formula & system & method & remark & stable charge with the Fermi level at the VBM of amorphous In3GaZn2O8 [e] & stable charge with the Fermi level at the CBM of amorphous In3GaZn2O8 [e] \\
\hline
O vacancy with 2 added H atoms near the amorphous HfO$_2$/amorphous In$_3$GaZn$_2$O$_8$ interface & 0.5 Å into the a-In$_3$GaZn$_2$O$_8$ from interface 1 & HSE06 & one site in one model; shallow levels aren't counted; the passivant doesn't stay bonded at the defect; a nearby site is lower; a lower state of another sort isn't counted; includes a wider rearrangement of the stack & 4 & 2 \\
In vacancy with 3 added H atoms near the amorphous Al$_2$O$_3$/amorphous In$_3$GaZn$_2$O$_8$ interface & 2.3 Å into the a-In$_3$GaZn$_2$O$_8$ from interface 1 & HSE06 & one site in one model; shallow levels aren't counted & 4 & 0.00 \\